Simulation summary

crystal, symmetry, case, theory, result
LaPd2Al2, P4/nmm, -, HSE06, volume 20 Å³/atom
BaLaTi2S5, "P4/mmm, #123", -, HSE06, calculated band gap 0.0 eV
Mg2HfGeO6, "R3, #146", uniaxially strained by +1.2% along [0001], WC, electron effective mass 0.44 m_e
Hg2Sn2STe3, "Pmmm, #47", -, TASK, density of states within about 0.2 eV of the Fermi level 0.319 states/eV per atom